Calculations on an O atom (bonded to 1 In, 1 Ga and 1 Zn; 3.77 Å from the defect) at an O vacancy holding one H (charge -1; as H on metal; the missing O was bonded to 2 In, 1 Ga and 1 Zn; nearest metals Zn at 1.9 Å, Ga at 2.0 Å, In at 2.6 Å, In at 2.8 Å and Ga at 3.2 Å) in low-density amorphous InGaZnO4 (5.53 g/cm³) with HSE06 on r²SCAN geometries (remark: such values missed their lab check; a learned potential made the glass; metals trap two of the electrons, and in HSE06 such forms are almost never as stable as charge +1) yield a ¹⁷O quadrupole coupling constant (C_Q) of 5.86 MHz.